DFT results

| formula | symmetry | system | functional | remark | result |
|---|---|---|---|---|---|
| amorphous SiO2 | - | one CH4 molecule, at one cell's lowest site, centred 3 Å from the nearest atom of the undisturbed glass, closest contact H to O 2.44 Å | r²SCAN+rVV10 | not checked against measurements; a learned potential made the glass | solution energy E_sol (gas-phase reference, negative = bound) -0.26 eV; zero-point energy (ZPE) contribution to the energy of solution 0.06 eV |
| added Li atom in organosilicate glass (SiCOH), methyl-to-silicon ratio 2:3 | - | charge +1, Fermi level at mid-gap, mean over cells' lowest sites | DFT-r2SCAN | not checked against measurements; the glass is a bond-switching model | solution energy referenced to bulk Li -1.51 eV; dissolution energy with respect to a free Li atom -3.08 eV |
| one Ru interstitial in FSG (SiOF) with 7% F | - | charge 0, mean over cells' lowest sites | r²SCAN+rVV10 on r²SCAN geometries | not checked against measurements; the glass is a bond-switching model | solution energy referenced to bulk Ru 5.18 eV; dissolution energy with respect to a free Ru atom -1.49 eV |
| tetragonal WSi2 | I4/mmm | Sn(W), rich limits set by the pure elements or spontaneous vacancies, ignoring other compounds | RPBE on r²SCAN geometries | not checked against measurements; may not be converged with the cell's size | Sn impurity formation energy in the W-rich limit, referenced to bulk Sn 5.86 eV; Sn impurity formation energy in the Si-rich limit, referenced to bulk Sn 4.95 eV |
| cubic Ir | Fm-3m | Li(Ir) | optB86b-vdW on r²SCAN geometries | not checked against measurements | solution energy of Li relative to bulk Li -0.38 eV |
| one Sb interstitial in FSG (SiOF) with 7% F | - | charge +3, Fermi level at mid-gap, mean over cells' lowest sites | DFT-r2SCAN | not checked against measurements; the glass is a bond-switching model | solution energy referenced to bulk Sb 8.01 eV; dissolution energy with respect to a free Sb atom 5.47 eV |
| cubic Al3Sc | Pm-3m | Ag(Al), rich limits set by the pure elements or spontaneous vacancies, ignoring other compounds | optB86b-vdW on r²SCAN geometries | not checked against measurements | Ag impurity formation energy in the Al-rich limit, referenced to bulk Ag 0.07 eV; Ag impurity formation energy in the Sc-rich limit, referenced to bulk Ag -0.57 eV |
| amorphous silicon oxyfluoride (SiOF) whose F atomic fraction is 7% (represented by Si36F8O68) | - | one Ne atom, at one cell's lowest site, centred 2.92 Å from the nearest atom of the undisturbed glass, closest contact Ne to O 2.94 Å | r²SCAN+rVV10 | not checked against measurements; the glass is a bond-switching model | solution energy E_sol (gas-phase reference, negative = bound) -0.15 eV; zero-point energy (ZPE) contribution to the energy of solution 0.01 eV |
| cubic Cu | Fm-3m | H(i), most stable site, H next to 6 Cu, H taken from H2 gas | r²SCAN+rVV10 on rescaled r²SCAN geometries | - | solution energy without ZPE correction 0.43 eV; solution energy including r2SCAN zero-point energy 0.43 eV |
| cubic NiAl | Pm-3m | one P atom captured by the Ni monovacancy, P next to 8 Al and 6 Ni, including the vacancy's formation, P taken from P2 gas, removed Ni referred to the pure element | r²SCAN+rVV10 on rescaled r²SCAN geometries | not checked against measurements | solution energy without ZPE correction 1.09 eV; solution energy including r2SCAN zero-point energy 1.11 eV |
| K atom inserted into amorphous Ta2N | - | relaxed from the largest voids, mean over sites | DFT-r2SCAN | not checked against measurements; a learned potential made the glass | solution energy referenced to bulk K 3.28 eV |
| Ni2Si | Pnma | C trapped at a vacancy of Si, C next to 6 Ni, including the vacancy's formation, C taken from CH4 with release of H2, removed Si referred to the pure element | PBEsol on rescaled r²SCAN geometries | not checked against measurements | solution energy without ZPE correction 4.95 eV; solution energy including r2SCAN zero-point energy 4.37 eV |
| cubic TiN | Fm-3m | one S atom captured by the Ti monovacancy, S next to 2 N, including the vacancy's formation, S taken from S2 gas, removed Ti referred to the pure element | PBEsol on rescaled r²SCAN geometries | not checked against measurements | solution energy without ZPE correction 7.54 eV; solution energy including r2SCAN zero-point energy 7.59 eV |
| organosilica glass (SiCOH) with Si:CH3 = 3:1 (model composition Si30C10O55H30) | - | one CH4 molecule, at one cell's lowest site, centred 2.52 Å from the nearest atom of the undisturbed glass, closest contact H to H 2.38 Å | rev-vdW-DF2 on r²SCAN+rVV10 geometries | not checked against measurements; the glass is a bond-switching model | solution energy E_sol (gas-phase reference, negative = bound) -0.27 eV |
| orthorhombic TiSi2 | Fddd | O(i), most stable site, O taken from H2O with release of H2 | r²SCAN+rVV10 on rescaled r²SCAN geometries | not checked against measurements | solution energy without ZPE correction 1.35 eV; solution energy including r2SCAN zero-point energy 1.13 eV |
| cubic Fe | Im-3m | C(i), ferromagnetic, most stable site, C next to 6 Fe, C taken from CH4 with release of H2 | RPBE | this method missed its lab check on heats of solution | solution energy without ZPE correction 1.95 eV; zero-point-corrected energy of solution ΔE_sol 1.42 eV |